Simulation summary

| formula | system | method | remark | result |
|---|---|---|---|---|
| orthorhombic (Pca2_1) Hf$_{0.5}$Zr$_{0.5}$O$_2$(001) ferroelectric capacitor with Ti-terminated TiN(111) electrodes at zero bias | 8 cation planes thick, ordered alloy, rock-salt TiN strained to fit the film, single domain, polarization counted from cubic fluorite, with Al in place of all the outermost cations and 1/2 O removed for each outermost cation at its top interface, polarized away from the top interface | LDA on r²SCAN+rVV10 geometries | the same calculation in HSE06 missed its lab check; the film became distorted at an interface | φ$_{Bn}$ at the interface where P points from the electrode into the film 1.30 eV; Φ$_n$ (P pointing toward the interface) 0.26 eV; hole Schottky barrier height with polarization pointing away from the interface 2.66 eV; p-type Schottky barrier with polarisation pointing towards the interface 3.71 eV |
| MFM capacitor at V = 0 (film: Pca21 ZrO$_2$ (001), both electrodes: Mo (110)) | 8 cation planes thick, bcc Mo strained to fit the film, abrupt single-domain model, polarization counted from cubic fluorite, with 1/2 O added and 1/2 H added for each outermost cation at its top interface, polarized away from the top interface | PBEsol with a finer k-mesh on r²SCAN+rVV10 geometries | the same calculation in HSE06 missed its lab check | φ$_{Bn}$ at the interface where P points from the electrode into the film 1.03 eV; Φ$_n$ (P pointing toward the interface) 1.18 eV; hole Schottky barrier height with polarization pointing away from the interface 2.80 eV; p-type Schottky barrier with polarisation pointing towards the interface 2.66 eV |
| wurtzite Ga$_{0.67}$Sc$_{0.33}$N(0001) capacitor with short-circuited Pd(111) electrodes | 8 cation planes thick, ordered alloy with zigzag chains of the rarer cation, fcc Pd strained to fit the film, abrupt single-domain model | PBEsol with a finer k-mesh on r²SCAN+rVV10 geometries | the same calculation in HSE06 missed its lab check | φ$_{Bn}$ at the interface where P points from the electrode into the film 1.98 eV; Φ$_n$ (P pointing toward the interface) 1.83 eV; hole Schottky barrier height with polarization pointing away from the interface 1.06 eV; p-type Schottky barrier with polarisation pointing towards the interface 1.21 eV |
| shorted metal/Al$_{0.67}$Sc$_{0.33}$N/metal structure ((0001)-oriented wurtzite film, Ru(0001) electrodes) | 8 cation planes thick, ordered alloy with zigzag chains of the rarer cation, hcp Ru strained to fit the film, abrupt single-domain model, with 1/3 N removed for each outermost cation at its top interface, polarized away from the top interface | r²SCAN+rVV10 | the same calculation in HSE06 missed its lab check | φ$_{Bn}$ at the interface where P points from the electrode into the film 1.33 eV; Φ$_n$ (P pointing toward the interface) 1.75 eV; hole Schottky barrier height with polarization pointing away from the interface 2.00 eV; p-type Schottky barrier with polarisation pointing towards the interface 1.58 eV |
| a shorted capacitor of tetragonal (P4mm) PbZr0.5Ti0.5O3 (001) between Pd(001) electrodes | 17 cation planes thick, ending in (Zr,Ti)O2, ordered alloy, fcc Pd strained to fit the film, abrupt single-domain model | PBEsol with a finer k-mesh on r²SCAN+rVV10 geometries | the same calculation in HSE06 missed its lab check; sensitive to spin | φ$_{Bn}$ at the interface where P points from the electrode into the film 1.47 eV; Φ$_n$ (P pointing toward the interface) 0.35 eV; hole Schottky barrier height with polarization pointing away from the interface 0.93 eV; p-type Schottky barrier with polarisation pointing towards the interface 2.06 eV |
| a shorted capacitor of wurtzite Al0.67Sc0.33N (0001) between Ti-ended TiN(111) electrodes | 8 cation planes thick, ordered alloy with zigzag chains of the rarer cation, rock-salt TiN strained to fit the film, single domain, with 1/3 O added for each outermost cation at its top interface, polarized away from the top interface | r²SCAN+rVV10 | the same calculation in HSE06 missed its lab check; the electrode is strained by up to 5.6%; an interface reacted; sensitive to spin; carriers spilled into the film in r2SCAN+rVV10, so barriers and fields reflect a pinned band edge, not the interface | φ$_{Bn}$ at the interface where P points from the electrode into the film -0.22 eV; Φ$_n$ (P pointing toward the interface) 1.80 eV; hole Schottky barrier height with polarization pointing away from the interface 3.66 eV; p-type Schottky barrier with polarisation pointing towards the interface 1.64 eV |
| a shorted capacitor of tetragonal (P4mm) BaTiO3 (001) on SrO-ended SrRuO3(001) and under Au(001) | 17 cation planes thick, ending in TiO2, cubic perovskite SrRuO3 and fcc Au strained to fit the film, abrupt single-domain model, polarized away from the top interface | r²SCAN+rVV10 | the same calculation in HSE06 missed its lab check; sensitive to the k-mesh; a band edge is near the Fermi level in r2SCAN+rVV10, so carriers may spill into the film | φ$_{Bn}$ at the interface where P points from the electrode into the film 0.17 eV; Φ$_n$ (P pointing toward the interface) 0.16 eV; hole Schottky barrier height with polarization pointing away from the interface 2.06 eV; p-type Schottky barrier with polarisation pointing towards the interface 2.07 eV |
| MFM capacitor at V = 0 (film: Pca21 Hf$_{0.5}$Zr$_{0.5}$O$_2$ (001), both electrodes: W (110)) | 8 cation planes thick, ordered alloy, bcc W strained to fit the film, abrupt single-domain model, polarization counted from cubic fluorite, with Pt in place of the metal of the electrode's first plane at its top interface, polarized toward the top interface | PBEsol with a finer k-mesh on r²SCAN+rVV10 geometries | the same calculation in HSE06 missed its lab check; an electrode reconstructed | φ$_{Bn}$ at the interface where P points from the electrode into the film 1.48 eV; Φ$_n$ (P pointing toward the interface) 2.79 eV; hole Schottky barrier height with polarization pointing away from the interface 2.62 eV; p-type Schottky barrier with polarisation pointing towards the interface 1.31 eV |
| FE BaTiO$_3$ (tetragonal, P4mm, (001) orientation) between the Ru-terminated faces of two RuAl(001) electrodes shorted together | 17 cation planes thick, ending in BaO, CsCl-type RuAl strained to fit the film, abrupt single-domain model | PBEsol in Quantum ESPRESSO on r²SCAN+rVV10 geometries | the same calculation in HSE06 missed its lab check; the electrode is strained by up to 5.9%; carriers spilled into the film in r2SCAN+rVV10, so barriers and fields reflect a pinned band edge, not the interface; electrons in the film probably pin an interface's barrier | φ$_{Bn}$ at the interface where P points from the electrode into the film -0.01 eV; Φ$_n$ (P pointing toward the interface) -0.21 eV; hole Schottky barrier height with polarization pointing away from the interface 1.83 eV; p-type Schottky barrier with polarisation pointing towards the interface 2.03 eV |
| MFM capacitor at V = 0 (film: Pca21 Hf$_{0.5}$Zr$_{0.5}$O$_2$ (111), both electrodes: Ru (0001)) | 6 cation planes thick, ordered alloy, hcp Ru strained to fit the film, abrupt single-domain model, polarization counted from cubic fluorite, with Al in place of the metal of the electrode's first plane at its top interface, polarized away from the top interface | PBEsol with a finer k-mesh on r²SCAN+rVV10 geometries | the same calculation in HSE06 missed its lab check | φ$_{Bn}$ at the interface where P points from the electrode into the film 0.93 eV; Φ$_n$ (P pointing toward the interface) 1.73 eV; hole Schottky barrier height with polarization pointing away from the interface 3.09 eV; p-type Schottky barrier with polarisation pointing towards the interface 2.29 eV |
| a shorted capacitor of polar (Pca21) HfO2 (111) between Ru(0001) electrodes | 8 cation planes thick, hcp Ru strained to fit the film, abrupt single-domain model, polarization counted from cubic fluorite | HSE06 band edges on the r²SCAN+rVV10 line-up | this method missed its lab check | φ$_{Bn}$ at the interface where P points from the electrode into the film 2.53 eV; Φ$_n$ (P pointing toward the interface) 2.76 eV; hole Schottky barrier height with polarization pointing away from the interface 3.59 eV; p-type Schottky barrier with polarisation pointing towards the interface 3.35 eV |
| shorted capacitor of polar (Pca21) Hf0.5Zr0.5O2 (001) on Ti-ended TiN(111) and under W(110) | 8 cation planes thick, ordered alloy, rock-salt TiN and bcc W strained to fit the film, abrupt single-domain model, polarization counted from cubic fluorite, polarized away from the top interface | PBEsol with a finer k-mesh on r²SCAN+rVV10 geometries | the same calculation in HSE06 missed its lab check; the film became distorted at an interface | Φ$_n$ (P pointing toward the interface) 0.30 eV |
| orthorhombic (Pca2_1) Hf$_{0.5}$Zr$_{0.5}$O$_2$(001) ferroelectric capacitor with O-terminated RuO$_2$(100) electrodes at zero bias | 8 cation planes thick, ordered alloy, rutile RuO2 strained to fit the film, abrupt single-domain model, polarization counted from cubic fluorite, with 1/2 O added and 1/2 H added for each outermost cation at its top interface, polarized toward the top interface | PBEsol with a finer k-mesh on r²SCAN+rVV10 geometries | the same calculation in HSE06 missed its lab check; sensitive to spin | φ$_{Bn}$ at the interface where P points from the electrode into the film 3.22 eV; Φ$_n$ (P pointing toward the interface) 3.36 eV; hole Schottky barrier height with polarization pointing away from the interface 0.87 eV; p-type Schottky barrier with polarisation pointing towards the interface 0.73 eV |
| a shorted capacitor of wurtzite Al0.67Sc0.33N (0001) between Pd(110) electrodes | 8 cation planes thick, ordered alloy with zigzag chains of the rarer cation, fcc Pd strained to fit the film, abrupt single-domain model | PBEsol with a finer k-mesh on r²SCAN+rVV10 geometries | the same calculation in HSE06 missed its lab check; the electrode is strained by up to 5.6%; an electrode reconstructed | φ$_{Bn}$ at the interface where P points from the electrode into the film 1.85 eV; Φ$_n$ (P pointing toward the interface) 1.15 eV; hole Schottky barrier height with polarization pointing away from the interface 0.70 eV; p-type Schottky barrier with polarisation pointing towards the interface 1.40 eV |
| a shorted capacitor of polar (Pca21) Hf0.5Zr0.5O2 (001) between O-ended IrO2(100) electrodes | 8 cation planes thick, ordered alloy, rutile IrO2 strained to fit the film, abrupt single-domain model, polarization counted from cubic fluorite, with 1 O removed for each outermost cation at its top interface, polarized toward the top interface | TASK on r²SCAN+rVV10 geometries | the same calculation in HSE06 missed its lab check; some inner layers became tetragonal or distorted; an electrode reconstructed | φ$_{Bn}$ at the interface where P points from the electrode into the film 4.20 eV; Φ$_n$ (P pointing toward the interface) 2.05 eV; hole Schottky barrier height with polarization pointing away from the interface 1.14 eV; p-type Schottky barrier with polarisation pointing towards the interface 3.29 eV |
| shorted PbTiO$_3$-based FeCAP (P4mm phase, (001) orientation) with Fe(001) electrodes | 17 cation planes thick, ending in PbO, bcc Fe strained to fit the film, abrupt single-domain model | HSE06 band edges on the r²SCAN+rVV10 line-up | this method missed its lab check; carriers spilled into the film in r2SCAN+rVV10, so barriers and fields reflect a pinned band edge, not the interface; electrons in the film probably pin an interface's barrier | φ$_{Bn}$ at the interface where P points from the electrode into the film 1.06 eV; Φ$_n$ (P pointing toward the interface) 0.43 eV; hole Schottky barrier height with polarization pointing away from the interface 1.85 eV; p-type Schottky barrier with polarisation pointing towards the interface 2.48 eV |
| wurtzite Al$_{0.75}$Y$_{0.25}$N(0001) capacitor with short-circuited Mo(110) electrodes | 8 cation planes thick, ordered alloy with zigzag chains of the rarer cation, bcc Mo strained to fit the film, single domain | TASK on r²SCAN+rVV10 geometries | the same calculation in HSE06 missed its lab check; the electrode is strained by up to 5.1%; an interface reacted | φ$_{Bn}$ at the interface where P points from the electrode into the film 1.53 eV; Φ$_n$ (P pointing toward the interface) 2.31 eV; hole Schottky barrier height with polarization pointing away from the interface 2.78 eV; p-type Schottky barrier with polarisation pointing towards the interface 2.01 eV |
| wurtzite Al$_{0.67}$Sc$_{0.33}$N(0001) capacitor with short-circuited Mo(110) electrodes | 8 cation planes thick, ordered alloy with zigzag chains of the rarer cation, bcc Mo strained to fit the film, abrupt single-domain model, with Al in place of all the outermost cations at its top interface, polarized toward the top interface | TASK on r²SCAN+rVV10 geometries | the same calculation in HSE06 missed its lab check | φ$_{Bn}$ at the interface where P points from the electrode into the film 1.26 eV; Φ$_n$ (P pointing toward the interface) 1.72 eV; hole Schottky barrier height with polarization pointing away from the interface 2.65 eV; p-type Schottky barrier with polarisation pointing towards the interface 2.19 eV |
| wurtzite AlN(0001) capacitor with short-circuited Nb(111) electrodes | 8 cation planes thick, bcc Nb strained to fit the film, abrupt single-domain model | LDA on r²SCAN+rVV10 geometries | the same calculation in HSE06 missed its lab check; an electrode reconstructed | φ$_{Bn}$ at the interface where P points from the electrode into the film 2.12 eV; Φ$_n$ (P pointing toward the interface) 2.29 eV; hole Schottky barrier height with polarization pointing away from the interface 2.21 eV; p-type Schottky barrier with polarisation pointing towards the interface 2.04 eV |
| a shorted capacitor of wurtzite Al0.86B0.14N (0001) between V-ended VN(111) electrodes | 8 cation planes thick, ordered alloy with zigzag chains of the rarer cation, rock-salt VN strained to fit the film, single domain | LDA on r²SCAN+rVV10 geometries | the same calculation in HSE06 missed its lab check; an interface reacted; sensitive to spin | φ$_{Bn}$ at the interface where P points from the electrode into the film 1.95 eV; Φ$_n$ (P pointing toward the interface) 2.13 eV; hole Schottky barrier height with polarization pointing away from the interface 2.57 eV; p-type Schottky barrier with polarisation pointing towards the interface 2.39 eV |
| a shorted capacitor of tetragonal (P42/nmc) ZrO2 (100) between Ru(0001) electrodes | 8 cation planes thick, clamped to the polar phase's lattice, pseudocubic indices, fourfold axis in the plane along the polar phase's long axis, hcp Ru strained to fit the film, abrupt single-domain model | r²SCAN+rVV10 | the same calculation in HSE06 missed its lab check; the electrode is strained by up to 5.5%; the film's middle turned polar | mean of the top- and bottom-electrode barrier heights for electrons 1.53 eV; Φ$_{Bp}$ (mean of top and bottom interfaces) 2.88 eV |
| MFM capacitor at V = 0 (film: Pca21 Hf$_{0.5}$Zr$_{0.5}$O$_2$ (001), both electrodes: Mo (110)) | 8 cation planes thick, ordered alloy, bcc Mo strained to fit the film, abrupt single-domain model, polarization counted from cubic fluorite, with Ti in place of the metal of the electrode's first plane at its top interface, polarized away from the top interface | TASK on r²SCAN+rVV10 geometries | the same calculation in HSE06 missed its lab check | φ$_{Bn}$ at the interface where P points from the electrode into the film 1.29 eV; Φ$_n$ (P pointing toward the interface) 1.94 eV; hole Schottky barrier height with polarization pointing away from the interface 4.06 eV; p-type Schottky barrier with polarisation pointing towards the interface 3.41 eV |
| a shorted capacitor of polar (Pca21) ZrO2 (001) between Ti-ended TiN(111) electrodes | 8 cation planes thick, rock-salt TiN strained to fit the film, abrupt single-domain model, polarization counted from cubic fluorite, with 1 O added for each outermost cation at its top interface, polarized away from the top interface | TASK on r²SCAN+rVV10 geometries | the same calculation in HSE06 missed its lab check | φ$_{Bn}$ at the interface where P points from the electrode into the film 1.58 eV; Φ$_n$ (P pointing toward the interface) 0.64 eV; hole Schottky barrier height with polarization pointing away from the interface 3.56 eV; p-type Schottky barrier with polarisation pointing towards the interface 4.50 eV |
| MFM capacitor at V = 0 (film: Pca21 HfO$_2$ (111), both electrodes: Re (0001)) | 6 cation planes thick, hcp Re strained to fit the film, abrupt single-domain model, polarization counted from cubic fluorite | PBEsol with a finer k-mesh on r²SCAN+rVV10 geometries | the same calculation in HSE06 missed its lab check | φ$_{Bn}$ at the interface where P points from the electrode into the film 1.66 eV; Φ$_n$ (P pointing toward the interface) 1.83 eV; hole Schottky barrier height with polarization pointing away from the interface 2.70 eV; p-type Schottky barrier with polarisation pointing towards the interface 2.53 eV |
| orthorhombic (Pca2_1) HfO$_2$(001) ferroelectric capacitor with N-terminated WN(0001) electrodes at zero bias | 8 cation planes thick, NiAs-type WN strained to fit the film, abrupt single-domain model, polarization counted from cubic fluorite | HSE06 band edges on the r²SCAN+rVV10 line-up | this method missed its lab check; the electrode is strained by up to 6.7%; an electrode reconstructed | φ$_{Bn}$ at the interface where P points from the electrode into the film 2.16 eV; p-type Schottky barrier with polarisation pointing towards the interface 0.92 eV |
| shorted metal/Al$_{0.75}$Y$_{0.25}$N/metal structure ((0001)-oriented wurtzite film, Zr(0001) electrodes) | 8 cation planes thick, ordered alloy with zigzag chains of the rarer cation, hcp Zr strained to fit the film, single domain | PBEsol on r²SCAN+rVV10 geometries | the same calculation in HSE06 missed its lab check; an interface reacted; a band edge is near the Fermi level in r2SCAN+rVV10, so carriers may spill into the film | φ$_{Bn}$ at the interface where P points from the electrode into the film 0.00 eV; Φ$_n$ (P pointing toward the interface) 1.11 eV; hole Schottky barrier height with polarization pointing away from the interface 2.72 eV; p-type Schottky barrier with polarisation pointing towards the interface 1.61 eV |
| a shorted capacitor of wurtzite ZnO (0001) between W-ended WN(0001) electrodes | 8 cation planes thick, NiAs-type WN strained to fit the film, single domain | PBEsol on r²SCAN+rVV10 geometries | the same calculation in HSE06 missed its lab check; an interface reacted; carriers spilled into the film in r2SCAN+rVV10, so barriers and fields reflect a pinned band edge, not the interface | φ$_{Bn}$ at the interface where P points from the electrode into the film -0.03 eV; Φ$_n$ (P pointing toward the interface) -1.37 eV; hole Schottky barrier height with polarization pointing away from the interface 0.75 eV; p-type Schottky barrier with polarisation pointing towards the interface 2.09 eV |
| a shorted capacitor of wurtzite Al0.86Sc0.14N (0001) between V-ended VN(111) electrodes | 8 cation planes thick, ordered alloy with zigzag chains of the rarer cation, rock-salt VN strained to fit the film, abrupt single-domain model | LDA on r²SCAN+rVV10 geometries | the same calculation in HSE06 missed its lab check | φ$_{Bn}$ at the interface where P points from the electrode into the film 0.90 eV; Φ$_n$ (P pointing toward the interface) 1.72 eV; hole Schottky barrier height with polarization pointing away from the interface 2.47 eV; p-type Schottky barrier with polarisation pointing towards the interface 1.65 eV |
| shorted PbZr$_{0.5}$Ti$_{0.5}$O$_3$-based FeCAP (P4mm phase, (001) orientation) with Pt(001) electrodes | 16 cation planes thick, ending in (Zr,Ti)O2 below and PbO above, ordered alloy, fcc Pt strained to fit the film, abrupt single-domain model, polarized toward the top interface | LDA on r²SCAN+rVV10 geometries | the same calculation in HSE06 missed its lab check | φ$_{Bn}$ at the interface where P points from the electrode into the film 1.17 eV; Φ$_n$ (P pointing toward the interface) 0.94 eV; hole Schottky barrier height with polarization pointing away from the interface 1.17 eV; p-type Schottky barrier with polarisation pointing towards the interface 1.40 eV |
| shorted BaTiO$_3$-based FeCAP (P4mm phase, (001) orientation) with Pt(001) electrodes | 17 cation planes thick, ending in TiO2, fcc Pt strained to fit the film, abrupt single-domain model, with Sn in place of all the outermost cations at its top interface, polarized toward the top interface | PBEsol with a finer k-mesh on r²SCAN+rVV10 geometries | the same calculation in HSE06 missed its lab check | φ$_{Bn}$ at the interface where P points from the electrode into the film 0.36 eV; Φ$_n$ (P pointing toward the interface) 1.39 eV; hole Schottky barrier height with polarization pointing away from the interface 1.49 eV; p-type Schottky barrier with polarisation pointing towards the interface 0.45 eV |
| short-circuited RuAl(110)/Hf$_{0.5}$Zr$_{0.5}$O$_2$(001)/RuAl(110) capacitor with a ferroelectric Pca2_1 film | 8 cation planes thick, ordered alloy, CsCl-type RuAl strained to fit the film, abrupt single-domain model, polarization counted from cubic fluorite, with 1/2 O removed and 1/2 N added for each outermost cation at its top interface, polarized away from the top interface | LDA on r²SCAN+rVV10 geometries | the same calculation in HSE06 missed its lab check | φ$_{Bn}$ at the interface where P points from the electrode into the film 1.33 eV; Φ$_n$ (P pointing toward the interface) 1.35 eV; hole Schottky barrier height with polarization pointing away from the interface 2.66 eV; p-type Schottky barrier with polarisation pointing towards the interface 2.64 eV |
| shorted PbTiO$_3$-based FeCAP (P4mm phase, (001) orientation) with Rh(001) electrodes | 16 cation planes thick, ending in TiO2 below and PbO above, fcc Rh strained to fit the film, abrupt single-domain model, polarized away from the top interface | r²SCAN+rVV10 | the same calculation in HSE06 missed its lab check; carriers spilled into the film in r2SCAN+rVV10, so barriers and fields reflect a pinned band edge, not the interface | φ$_{Bn}$ at the interface where P points from the electrode into the film 0.92 eV; Φ$_n$ (P pointing toward the interface) -0.40 eV; hole Schottky barrier height with polarization pointing away from the interface 1.05 eV; p-type Schottky barrier with polarisation pointing towards the interface 2.37 eV |